GaAlN2 (P4/mmm, no. 123), ε_biax = -1% in the (100) plane; PET-MAD-S 1.6 (machine-learned potential); volume 8.7 A^3/atom
ZrAgAl (P-6m2, no. 187); MACE-MPA-0 (machine-learned potential); volume 18.9 A^3/atom
Sr2CdSb2 (Cmc2_1, no. 36), ε_[001] = +0.5%, uniaxial; HSE06; volume 34.2 A^3/atom
PbSi5 (C2/m, no. 12), ε_biax = +1.2% in the (001) plane; PBEsol; volume 23.1 A^3/atom